Within r²SCAN on HSE06 geometries, Ga-site Mn in hexagonal GaN (charge +2, spin 1, about C3v symmetry, nucleus: Ga with 4 N at 1.93 to 2.04 Å, 3.21 Å from the atom with the most spin, mean of 3 alike) is found to have a ⁶⁹Ga quadrupole coupling constant of 28.0 MHz and a site spin magnetisation (Voronoi-cell integration) of 0.009 electrons.
The F-vacancy pair (F_O–V_Ga) in beta-Ga2O3 in C2/m (charge +1, spin 3/2, on the Ga site with 4 O at a mean 1.84 Å and the O site with 3 Ga at a mean 1.91 Å, about Cs symmetry, nucleus: Ga with 4 O at 1.82 to 1.87 Å, 1.87 Å from the atom with the most spin, mean of 2 alike) was studied in PBEsol on HSE06 geometries (remark: the ground state is unsure), where its ⁶⁹Ga quadrupole coupling constant equals -17.6 MHz and its site spin magnetisation (Voronoi-cell integration) equals -0.005 electrons.
Within HSE06, the Mg-vacancy pair (Mg_Zn–V_Zn) in monoclinic InGaZnO4 in P2/m (Ga and Zn ordered in rows, charge -1, spin 1/2, about C1 symmetry, nucleus: Ga with 5 O at 1.87 to 2.15 Å, 1.89 Å from the atom with the most spin) (remark: this charge is never the stable one) is found to have a ⁶⁹Ga quadrupole coupling constant of -11.5 MHz, an asymmetry parameter η of 0.65, a site spin magnetisation (Voronoi-cell integration) of -0.009 electrons, a s-orbital spin population in the atom's PAW sphere of -0.006 electrons, a net p-electron spin within the atom's projector augmented-wave sphere of -0.010 electrons and an integrated d spin density inside the atomic PAW sphere of 0.003 electrons.